Calculated properties

* Ge4SeS3 (P-1), Bi on S's site, an ordered alloy, on the 2i site with 3 Ge neighbours at a mean 2.43 Å: r2SCAN+rVV10 bismuth Bader net charge at a total defect charge of 0 0.02 e, bismuth Bader net charge at a total defect charge of -1 -0.11 e